[DD-r2SCAN] 4H-SiC (space group P63mc), B on C's site next to N on C's site, in its lowest form at each charge (remark: not checked against measurements): lowest principal value of the elastic dipole (positive if it expands the crystal) (charge 0) = 2.6 eV, middle principal value of the elastic dipole (positive if it expands the crystal) (charge 0) = 3.2 eV, highest principal value of the elastic dipole (positive if it expands the crystal) (charge 0) = 3.7 eV
[GGA-PBEsol] m-HfO2, N–vacancy defect pair (N(O)–Va(O)), lowest-energy state along the hop path (remark: a rival form or path lies close; not checked against measurements): lowest principal value of the elastic dipole (positive if it expands the crystal) (charge +1, Fermi level at the valence band top) = -3.1 eV, middle principal value of the elastic dipole (positive if it expands the crystal) (charge +1, Fermi level at the valence band top) = 1.7 eV, highest principal value of the elastic dipole (positive if it expands the crystal) (charge +1, Fermi level at the valence band top) = 3.4 eV
[r2SCAN meta-GGA] wurtzite AlN, O–vacancy defect pair (O(N)–Va(N)), lowest formation energy configuration for each q (remark: not checked against measurements): lowest principal value of the elastic dipole (positive if it expands the crystal) (charge 0) = -6.4 eV, middle principal value of the elastic dipole (positive if it expands the crystal) (charge 0) = -3.6 eV, highest principal value of the elastic dipole (positive if it expands the crystal) (charge 0) = 8.7 eV
[HSE06 hybrid DFT] diamond cubic Si (space group No. 227), As–Zn defect pair (As(Si)–Zn(Si)), lowest formation energy configuration for each q (remark: the spin is unsure): lowest principal value of the elastic dipole (positive if it expands the crystal) (charge +1, Fermi level at the valence band top) = 1.2 eV, middle principal value of the elastic dipole (positive if it expands the crystal) (charge +1, Fermi level at the valence band top) = 1.2 eV, highest principal value of the elastic dipole (positive if it expands the crystal) (charge +1, Fermi level at the valence band top) = 8.4 eV
[r2SCAN meta-GGA] monoclinic ZrO2 (space group No. 14), Zr-site Co (Co(Zr)), lowest formation energy configuration for each q (remark: the supercell may bias an open shell's anisotropy; not checked against measurements): lowest principal value of the elastic dipole (positive if it expands the crystal) (charge -1, Fermi level at the valence band top) = -7.2 eV, middle principal value of the elastic dipole (positive if it expands the crystal) (charge -1, Fermi level at the valence band top) = -2.2 eV, highest principal value of the elastic dipole (positive if it expands the crystal) (charge -1, Fermi level at the valence band top) = -1.0 eV
[r2SCAN meta-GGA] α-Al2O3 (space group No. 167), vacant Al site (Va(Al)), lowest formation energy configuration for each q (remark: not checked against measurements): lowest principal value of the elastic dipole (positive if it expands the crystal) (charge -3, Fermi level at the valence band top) = -1.8 eV, middle principal value of the elastic dipole (positive if it expands the crystal) (charge -3, Fermi level at the valence band top) = 16.3 eV, highest principal value of the elastic dipole (positive if it expands the crystal) (charge -3, Fermi level at the valence band top) = 16.3 eV
[DD-r2SCAN] hexagonal GaN, O interstitial defect (O(i)), lowest formation energy configuration for each q (remark: the same atoms are lower as another defect; not checked against measurements): lowest principal value of the elastic dipole (positive if it expands the crystal) (charge +1, Fermi level at the valence band top) = 11.6 eV, middle principal value of the elastic dipole (positive if it expands the crystal) (charge +1, Fermi level at the valence band top) = 13.3 eV, highest principal value of the elastic dipole (positive if it expands the crystal) (charge +1, Fermi level at the valence band top) = 22.2 eV